Simulation summary

NaLuS2 (sodium lutetium sulfide) [R-3m], +4.5% uniaxial strain along [1-100], other dimensions held by DFT-r2SCAN -> strain energy per atom 15.05 meV per atom, σ (uniaxial, tension positive) 4.945 GPa
AgBaAs [P6_3/mmc], -1.5% biaxial strain in the (10-10) plane by MACE-MPA-0 (machine-learned potential) -> strain energy per atom 3.528 meV per atom, mean in-plane normal stress in the tension-positive convention -1.377 GPa
BiTe (bismuth monotelluride) [P-3m1], +1.6% biaxial strain in the (0001) plane by PET-OMat-S+D3(BJ) (machine-learned potential) -> strain energy per atom 2.667 meV per atom, mean in-plane normal stress in the tension-positive convention 0.770 GPa
ordered In0.5Ga0.25Al0.25N [Cm], +1.5% uniaxial strain along [100] by PET-OMAD-S (machine-learned potential) -> strain energy per atom 1.775 meV per atom, σ (uniaxial, tension positive) 2.916 GPa